According to rev-vdW-DF2, BiTeF [P3m1] has an E_form of -1.17 eV per atom.

According to DFT (PBEsol), PtSi4 [Ccce, #68] has an E_form of -0.24 eV per atom.

According to PET-OMat-S (machine-learned potential), La2BiTe [Cmme, #67] has an E_form of -1.34 eV per atom.

At the r2SCAN meta-GGA level, LaPtAuAl2 [P4/nmm, #129] shows an E_form of -1.04 eV per atom.

According to DFT (PBEsol), CrTiNbN3 [I4mm, #107] (remark: not the ground state) has an E_form of -1.23 eV per atom.

At the r2SCAN meta-GGA level, Pb2CdZnSe4 [Pm, #6] shows an E_form of -0.63 eV per atom.

At the vdW-DF-cx level, SrCoCuZn [R3m, #160] (remark: doubtful: it includes the strain energy of another functional's geometry) shows an E_form of 0.05 eV per atom.

At the SCAN level, Cs3RuO4 [I4/mmm, #139] (remark: doubtful: it includes the strain energy of another functional's geometry) shows an E_form of -1.40 eV per atom.